BiVO3 (P21/c); HSE06, on the structure from r2SCAN+U, of the electrons alone, at long wavelengths; optical refractive index: 2.546; optical birefringence: 0.048
Pd4S (tetrapalladium sulfide) (P-42_1c, No. 114), (1 0 2) slab; r2SCAN meta-GGA; work function Φ: 4.98 eV
Zr-Au-Tl compound ZrAuTl (F-43m, No. 216); HSE06 hybrid DFT; theoretical Eg (direct): 0.92 eV
Zr3TiTa16N24 (C2/m); r2SCAN meta-GGA; G-modulus: 171 GPa; Young's modulus (Y): 430 GPa